| compound | space group | experiment | method | remark | formation energy per atom [eV atom⁻¹] |
|---|---|---|---|---|---|
| RhPt | No. 166 | - | DFT (PBEsol) | - | 0.0 |
| BaIn2O4 | No. 182 | - | HSE06 hybrid DFT | - | -1.8 |
| Sr3Sc2O6 | No. 139 | - | DFT (PBEsol) | - | -3.2 |
| ZnIn2GeN4 | No. 121 | - | r2SCAN meta-GGA | - | -0.2 |
| CdSiO3 (cadmium metasilicate) | No. 148 | CdSiO3 (phase not stated): formation enthalpy -271.06 kcal/mol, or -2.3509 eV/atom (298 K) | HSE06 hybrid DFT | - | -2.1 |
| Sn3GeSi | R3m | - | SevenNet-l3i5 (machine-learned potential) | - | 0.1 |
| Pb2Bi2STe4 | No. 160 | - | rVV10 | - | -0.3 |
| Mo2RuNi | No. 139 | - | BLYP | - | 0.0 |
| TaMo2Si2C5 | No. 156 | - | HSE06 hybrid DFT | - | 0.2 |
| Mg3ZnCd2Cl6 | No. 12 | - | LAK | doubtful: it includes the strain energy of another functional's geometry | -1.5 |
| NaInSnF6 | No. 149 | - | MS-B86bl | - | -2.3 |
| Mg3ZrAg4 | No. 123 | - | HSE06 hybrid DFT | - | -0.1 |
| InAl2PN2 | No. 156 | - | WC | doubtful: it includes the strain energy of another functional's geometry | -0.7 |
| ScGa2AlN4 | No. 156 | - | r2SCAN meta-GGA | - | -1.2 |
| Ge5C3 | No. 115 | - | r2SCAN meta-GGA | - | 1.1 |
| NaF3 | No. 166 | - | r2SCAN meta-GGA | - | -1.5 |
| ScRhPdCd | No. 216 | - | r2SCAN meta-GGA | - | -0.7 |
| SbAlF6 | R-3 | - | vdW-DF2 | - | -3.1 |
| Ta2NbPd | No. 123 | - | r2SCAN+SOC | - | -0.1 |
| CsMgAs | No. 129 | - | DFT (PBEsol) | - | -0.7 |
| Li2MgGeS4 | No. 82 | - | HSE06 hybrid DFT | - | -1.1 |
| SrYZn4 | No. 71 | - | r2SCAN meta-GGA | - | -0.3 |
| K2NaP | No. 216 | - | HSE06 hybrid DFT | - | -0.2 |
| Ag2SiSe3 | Cmc21 | - | PET-OMAD-S (machine-learned potential) | - | -0.2 |
| Ga7PAs4Sb2 | R3m | - | DFT (PBEsol) | - | -0.2 |
| BaZrV2O8 | No. 164 | - | r2SCAN meta-GGA | - | -3.1 |
| AlB4N5 | No. 119 | - | r2SCAN+D3(BJ)-ATM | - | -1.2 |
| RhScAl2S6 | No. 148 | - | r2SCAN+D3(BJ) | - | -1.3 |
| FePt2Ni | No. 123 | - | r2SCAN meta-GGA | - | -0.3 |
| Pb2SeTe | No. 26 | - | r2SCAN meta-GGA | doubtful: it relaxed to a cell whose proportions differ from the given one's by over 8% | -0.5 |
| NaTl2InBr4 | No. 10 | - | DFT (PBEsol) | - | -1.0 |
| InGa2AlSb4 | No. 12 | - | DFT-LDA | doubtful: it includes the strain energy of another functional's geometry | 0.1 |